Calculated properties

Q: What does LDA give for a (11-20)-oriented surface of AlInNSb (P3m1) (7.8 Å thick layer) (remark: doubtful: it includes the strain energy of another functional's geometry)?
A: The surface formation energy is 0.3 J/m^2.

Task: estimate the PBE+D3(BJ) result for V substituting for W (next to 1 Se and 5 Te) in WSeTe (Cm) (1 in 8).
Answer: a-axis length 27.18 Å, unit cell dimension b 3.393 Å, lattice parameter c 5.866 Å, mean dopant-site bond length (CN = 6) 2.629 Å and atomic volume change ΔΩ/Ω_0 -0.320 %

Task: estimate the r2SCAN+D3(BJ) result for a sheet of InGaSe2 (P-3m1) (1 layer) (remark: doubtful).
Answer: IP 6.4 eV

Q: What does SevenNet-0 (machine-learned potential) give for the point defect Au_{Mg} in Al2MgS2Se2 (R-3m) (1 in every 4, with -2.4% equibiaxial strain parallel to (0001) in the ordered crystal's frame) (remark: doubtful: it includes the strain energy of another functional's geometry)?
A: The substitution energy is 3.9 eV.